Computed values

When SrBe₃O₄ [P-62c, no. 190] is calculated with a search for surface states (r²SCAN), the computed energy range of the band gap covered by surface states is 1.06 eV, the computed in-gap extent of occupied surface states above the bulk VBM is 0.19 eV and the computed in-gap extent of unoccupied surface states below the bulk CBM is 0.87 eV. When La3AsTe3 [R3c] (face: (1 1 0), atoms: as cut) is calculated with a search for surface states (r²SCAN+rVV10), the computed energy range of the band gap covered by surface states is 0.15 eV, the computed in-gap extent of occupied surface states above the bulk VBM is 0.15 eV and the computed in-gap extent of unoccupied surface states below the bulk CBM is 0.00 eV. When InPO₄ [Pnma, no. 62] is calculated with a search for surface states (r²SCAN) (remark: may differ on a face or cut of like energy), the computed energy range of the band gap covered by surface states is 0.45 eV, the computed in-gap extent of occupied surface states above the bulk VBM is 0.45 eV and the computed in-gap extent of unoccupied surface states below the bulk CBM is 0.00 eV. We ran a search for surface states (r²SCAN) on MgSi4O9 [P-1] and found that its computed energy range of the band gap covered by surface states is 0.71 eV, its computed in-gap extent of occupied surface states above the bulk VBM is 0.43 eV and its computed in-gap extent of unoccupied surface states below the bulk CBM is 0.28 eV.